Simulation summary

Task: estimate the r2SCAN result for an O atom (bonded to 2 In and 1 Ga; 2.80 Å from the defect) at an O vacancy holding one H (charge +1; as H on metal; the missing O was bonded to 1 In, 1 Ga and 1 Zn; nearest metals Ga at 1.8 Å, In at 2.1 Å, Zn at 2.4 Å, In at 3.2 Å and Zn at 3.3 Å) in amorphous In-Ga-Zn oxide (In:Ga:Zn = 4:2:3) (remark: such values missed their lab check; a learned potential made the glass).
Answer: ¹⁷O C_Q 4.61 MHz and asymmetry parameter η of the electric field gradient tensor 0.36

Q: What does r2SCAN+rVV10 give for an unsupported (001) nanosheet comprising 6 cationic layers of orthorhombic Pca21-HfO₂ (polar axis c, with 1 × (Cl⁻ added on the positive face and H⁺ added on the negative face) per 26 Å² cell) (remark: not checked against measurements; rough, as the bare film leaves this phase)?
A: The ΔE_rxn per pair of charges added to the faces (clean-slab reference, HCl consumed, exothermic if negative) is -1.424 eV.

Q: What does optB88-vdW//rev-vdW-DF2 give for an adlayer of SiCl on Pt(111) (1.29 nm² cell)?
A: The mean energy of formation per adspecies at a surface density of 0.8 nm⁻², relative to SiH₄(g), HCl(g) and H₂(g) is -3.18 eV, the mean energy of formation per adspecies at a surface density of 3.1 nm⁻², relative to SiH₄(g), HCl(g) and H₂(g) is -3.07 eV, the mean energy of formation per adspecies at a surface density of 6.2 nm⁻², relative to SiH₄(g), HCl(g) and H₂(g) is -2.97 eV and the mean energy of formation per adspecies at a surface density of 7.0 nm⁻², relative to SiH₄(g), HCl(g) and H₂(g) is -2.89 eV.

Task: estimate the r2SCAN result for interstitial H in amorphous Ga-Zn oxide (Ga:Zn = 2:1) (charge -1, as a hydroxyl whose O is bonded to Zn at 1.85 Å, Zn at 1.95 Å, with the next O 1.63 Å from H) (remark: a learned potential made the glass; this method's wavenumbers just missed their lab check).
Answer: O-H stretching frequency in the harmonic approximation 3187 cm-1, R_O-H 0.988 Å and Bader net charge on hydrogen 0.61 e

Task: estimate the rev-vdW-DF2 result for GeI₄(s) (molecular crystal, space group Pa-3, 8 formula units per primitive cell, hypothetical packing copied from the Si analogue).
Answer: density 4.612 g/cm3 and lattice constant 11.867 Å

Task: estimate the r2SCAN+rVV10 result for wurtzite GaN doped with 33.3% In on the cation sites ((0001) film at -2% biaxial strain, one quasi-random Ga32In16N48 cell).
Answer: average Bader charge of Ga 1.66 e, average Bader charge of In 1.57 e and average Bader charge of N -1.63 e

Task: estimate the rev-vdW-DF2//r2SCAN+rVV10 result for the etch step *AlF + *F → AlF2(g) (the Al is an adatom, and takes F from the terrace) on Al(111) with a terrace F coverage of 0.9 nm⁻² (1.10 nm² cell) (remark: not checked against measurements; the saddle may be that of another motion).
Answer: transition-state energy relative to the initial state of the path 0.04 eV and reverse activation barrier relative to the adsorbed products 0.53 eV

Task: estimate the HSE06 (relaxed in HSE06) result for N on O's site in amorphous In-Ga-Zn oxide (In:Ga:Zn = 3:1:2) (remark: a learned potential made the glass; not checked against measurements, and a related check on crystals missed).
Answer: standard deviation over sites of the effective correlation energy U 0.90 eV

Task: estimate the DD-RSH-CAM result for P_Ti in ordered PbZr₀.₅Ti₀.₅O₃ (R3m) (remark: this method missed its lab check).
Answer: charge-state transition level (+/-) referenced to the VBM 2.80 eV and charge-state transition level (+/-) under the CBM 1.58 eV

Q: What does B3LYP-D4/C-PCM give for the second transition state in the aqueous oxidation of the Si-Si bond of Si(SiH3)F2-SiH3 (a cluster model of silicon) by H2O2 with HF (3 further explicit waters, etchant at 1 mol/L, its parts already together, multistep oxidation; at this point: Si-O forms, Si-Si breaks, O-O breaks and H transfer)?
A: The silicon–silicon separation along the bond to the leaving group is 2.451 Å and the absolute value of the imaginary frequency is 368 cm-1.

Task: estimate the r2SCAN + Landauer transport result for interstitial C at an asymmetric Σ75 (3 4̄ 0)/(2 1̄1 10) GB in fcc Rh, 52.2° (site ranked 17 of 141 from the most stable by a learned potential, 0.92 solute atoms per nm²) (remark: this method missed its lab check on pure metals' clean boundaries).
Answer: solute-induced increase in specific grain boundary resistance 0.008 fΩ m², areal resistance 0.422 fΩ m², mean electron reflection probability for incidence from the (3 4̄ 0) grain 49.8 %, mean electron reflection probability for incidence from the (2 1̄1 10) grain 49.3 % and area-normalized Landauer conductance 1.174 ×10¹⁵ S/m²

Q: What does r2SCAN+rVV10 give for Pt adatom on free-standing h-BN monolayer with one 90°-rotated bond (Stone-Wales defect) (where it lands from below) (remark: this method missed its lab check; the atom heals the defect)?
A: The out-of-plane position relative to the sheet center plane is -2.01 Å.

Task: estimate the HSE06 + Boltzmann transport with a constant mean free path result for CuNb₄Si (P4/mcc) (r2SCAN structure) (remark: the same calculation in r2SCAN missed its lab check; the mean Hall coefficient's sign depends on the scattering that is assumed; so anisotropic that a polycrystal's value can lie far from the mean).
Answer: ordinary R_H (B ∥ a, B → 0, 295 K) -2.32 ×10⁻¹⁰ m³/C, low-field ordinary Hall coefficient R_H at 295 K for B ∥ c 3.29 ×10⁻¹⁰ m³/C and low-field ordinary Hall constant at 295 K, averaged over field directions (positive if hole-like) -0.454 ×10⁻¹⁰ m³/C

Q: What does rev-vdW-DF2 give for TiI₄(ad) + Al(N(CH₃)₂)2(ad) → TiI₃(ad) + Al(N(CH₃)₂)2I(ad) on Al₃Ti(110) (Al-terminated) (remark: this method missed its lab check; the saddle is only one stage's, and another may be higher; DFT didn't follow the whole path)?
A: The ΔE‡ from the separately adsorbed reactants is 0.18 eV.

Task: estimate the r2SCAN+rVV10 result for Al(tBu)3 adsorbed on hydroxylated α-Al2O3(0001), with 15.3 bridging OH per nm² (coverage 0.73 per nm², intact) (remark: a bond of the surface opens).
Answer: shortest adsorbate–surface Al–O distance 1.98 Å and largest Δr(Al–C) upon adsorption 0.067 Å

Q: What does r2SCAN give for a Ga atom (bonded to 4 O; 3.67 Å from the defect) at an O vacancy holding one H (charge +1; as H on metal; the missing O was bonded to 2 In, 1 Ga and 1 Zn; nearest metals In at 2.1 Å, In at 2.2 Å, Ga at 2.2 Å, Zn at 2.6 Å and Zn at 3.6 Å) in amorphous multicomponent oxide with In, Ga and Zn cations in a mole ratio of 1:3:2 (remark: not checked against measurements; a learned potential made the glass; without the cell's charged background, about 0.2 eV higher per unit of positive charge; with the core hole its sign may differ)?
A: The ΔE_B(Ga 1s, initial state) with respect to the pristine-film Ga average is 0.26 eV and the ΔE_B(Ga 1s, initial state) with respect to the same site in the defect-free cell is 0.08 eV.

Q: What does PBEsol give for tetragonal (P42/nmc) Hf0.5Zr0.5O2 with La on 3.12% of the cation sites, Ga on 3.12% of the cation sites and compensating vacancies on 1.56% of the O sites (stress-free, one quasi-random Hf15Zr15LaGaO63 cell) (remark: not checked against measurements)?
A: The smallest pseudocubic lattice constant is 5.074 Å, the second-longest pseudocubic lattice parameter is 5.083 Å and the pseudocubic long-axis length is 5.174 Å.

Task: estimate the LC-ωPBE-D3(BJ)/SMD//B3LYP-D4 with no outer waters and a literature proton hydration energy result for the reaction [Hf(OH)₄(H₂O)₂] + C₂F₃O₂⁻ + H⁺ ⇌ [Hf(C₂F₃O₂)(OH)₃(H₂O)₂] + H₂O in aqueous solution (ligand, in any protonation state: trifluoroacetate) (remark: not checked against measurements, and ωB97M-V/SMD's mean absolute error on binding constants is 8.1 log units).
Answer: log10 equilibrium constant (25 °C) 8.9

Task: estimate the HSE06 result for Ta_Si in 4H-silicon carbide (on the quasi-cubic site of Si, net spin 1 μB at charge 0 and 2 μB at charge -1) (remark: such values missed their lab check).
Answer: relaxation energy in charge state 0, from the equilibrium geometry of charge state -1 0.36 eV, Huang-Rhys parameter for charge state 0, from the relaxed geometry of charge state -1 12, effective phonon energy ħΩ in charge state 0, along the 0/-1 configuration coordinate 24 meV, relaxation energy in charge state -1, from the equilibrium geometry of charge state 0 0.33 eV, Huang-Rhys parameter for charge state -1, from the relaxed geometry of charge state 0 11 and effective phonon energy ħΩ in charge state -1, along the 0/-1 configuration coordinate 22 meV

Task: estimate the optB88-vdW//rev-vdW-DF2 result for CH₃CH(CH₃)NCCH₃* dissociation to CH₃CH(CH₃)NCCH₂* + H* on the NiAl(110) surface exposing both Al and Ni (remark: the same calculation in rev-vdW-DF2 missed its lab check).
Answer: forward activation barrier from the adsorbed reactant 1.18 eV

Q: What does LAK with a full core hole on r2SCAN geometries give for an O atom (neighbours Ga at 1.82 Å (which has 4 O), Zn at 1.92 Å (4 O), In at 2.19 Å (6 O)) in amorphous In-Ga-Zn oxide (In:Ga:Zn = 1:1:4) (defect-free, quenched sample 2, 1 eV broadening, energy scale calibrated to ZnO's measured peak) (remark: not checked against measurements; a learned potential made the glass)?
A: The oxygen K-edge photoabsorption cross section at peak 1 of 4 is 1.03 Mb, the maximum cross-section σ_max of O K-edge absorption peak 2 of 4 is 0.77 Mb, the maximum cross-section of the 3rd of 4 peaks in the O K-edge absorption spectrum is 0.72 Mb and the photoabsorption cross-section σ at O K-edge peak 4 of 4 is 0.47 Mb.

Q: What does DD-RSH-CAM give for As_Se in 2H-molybdenum diselenide (remark: may be too deep; this method missed its lab check)?
A: The charge-state transition level (0/-) referenced to the VBM is 0.20 eV and the charge-state transition level (0/-) under the CBM is 1.18 eV.

Q: What does one-shot HSE06 on r2SCAN+rVV10 orbitals and geometries give for a free-standing (011) film of 8 cation layers cut from polar orthorhombic (Pca21) ZrO2 (polar axis c, with 3 HF taken up on each face per 38 Å² cell) (remark: not checked against measurements; sensitive to the arrangement of H; the k-mesh can miss a band edge)?
A: The ionisation potential at the positive polar surface is 7.21 eV, the ionization potential of the negatively polarized surface is 8.57 eV, the electron affinity of the positive polar surface is 2.64 eV, the electron affinity of the negative polar surface is 4.00 eV and the calculated band-gap energy (counting any surface states) is 4.57 eV.

Task: estimate the RPBE on rescaled r2SCAN geometries result for an unsupported (110) film with a thickness of 0.45 nm, made of titanium nitride (TiN) (Fm3̄m) (3 atomic layers, 300 K, current along [001]) (remark: not checked against measurements).
Answer: ballistic conductance per unit width for a Fermi level shift of -0.2 eV 4.28 G₀/nm, ballistic conductance per unit width for a Fermi level shift of -0.1 eV 4.55 G₀/nm, ballistic conductance per unit width for a Fermi level shift of +0.1 eV 4.80 G₀/nm and ballistic conductance per unit width for a Fermi level shift of +0.2 eV 4.66 G₀/nm

Q: What does r2SCAN-D4//ωB97X-D3(BJ) give for the appearance of F⁺ from gaseous InHF₂ under electron impact (co-products: InHF + 2 e⁻) (remark: not checked against measurements)?
A: The thermodynamic threshold energy at 0 K is 22.22 eV.

Q: What does r2SCAN give for Mn diffusing interstitially in diamond (carbon) (path: the lowest for long-range travel, charge +1)?
A: The E_mig is 2.12 eV.

Task: estimate the r2SCAN result for Ta at the Σ7 (321)[-111] symmetric tilt grain boundary in bcc Mo (one solute atom per 0.93 nm²) (remark: only its sign was checked against measurements).
Answer: change in Griffith work of interfacial separation per solute atom (Rice-Wang, negative if embrittling), solute kept at the site where cleavage finds it 0.23 eV and ΔW_sep (solute at its as-cleaved surface site) 0.04 J m⁻²

Q: What does transition-state theory on r2SCAN+rVV10 give for the reaction SiHCl3(g) → SiHCl2* + Cl* (dissociative adsorption; the two halves go to the two atoms of one dimer) at whichever two nearby dimer atoms give the lowest path (bare Ge and bare Ge) on clean Si(001)-2×1, with its top layer of Ge (2.36 nm² cell) (remark: this method missed its lab check on barriers)?
A: The log₁₀ of the rate of crossing the barrier from the gas, per free site, in s⁻¹, at p = 1 Torr and T = 400 °C is 0.7, the log₁₀ of the rate of crossing the barrier from the gas, per free site, in s⁻¹, at p = 1 Torr and T = 600 °C is 0.8, the log₁₀ of the rate of crossing the barrier from the gas, per free site, in s⁻¹, at p = 1 Torr and T = 800 °C is 0.9, the log₁₀ of the rate of crossing the barrier from the gas, per free site, in s⁻¹, at p = 1 Torr and T = 1000 °C is 1.0, the log10 of the rate constant in s⁻¹ from the adsorbed state at 400 °C is 9.0 and the log10 of the rate constant in s⁻¹ from the adsorbed state at 600 °C is 9.6.

Q: What does r2SCAN+rVV10 on rev-vdW-DF2 geometries give for one W atom on free-standing monolayer 1H-NbS2 with two S vacancies, one in each face and as close as they can be (remark: this method missed its lab check; noisy, as this method makes the sheet falsely magnetic)?
A: The E_b at the lowest-energy site, relative to the free atom (positive = bound) is 6.65 eV, the saddle-point energy for permeation relative to the free atom is -4.24 eV, the energy of the most strongly bound site measured from the adatom state on the pristine sheet is -0.28 eV and the energy at the through-sheet saddle point with respect to an adatom on the defect-free sheet is 2.13 eV.

Q: What does r2SCAN give for indium on the aluminum site at the (101̄0) inversion domain boundary (IDB*) in aluminum nitride (AlN) (P6₃mc) (charge 0) (remark: not checked against measurements)?
A: The ΔE_seg (site adjacent to the fault plane, nearest position, negative = segregation favored) is 0.087 eV and the ΔE_seg (most favorable site near the fault, negative = segregation favored) is -0.007 eV.

Q: What does ωB97M-V//ωB97X-D3(BJ) give for the gas-phase dissociation Zn(NEtMe)⁻ → Zn + NEtMe⁻ (remark: not checked against measurements)?
A: The dissociation energy at 0 K is 1.16 eV.

Q: What does HSE06 give for a Si atom (bonded to 1 H at 1.49 Å, 2 O at 1.62 to 1.63 Å and 1 Si at 2.37 Å; bonded to the added H; 0.1 Å into the Si from the Si/SiO2 interface at the channel's upper face) at interstitial H (charge 0; spin moment 1 μB; 0.2 Å into the Si from the Si/SiO2 interface at the channel's upper face) in a stack of HfO2/SiO2 on Si(001) (remark: one small model of the interface)?
A: The net charge on Si from ground-state IAO population analysis is 1.16 e.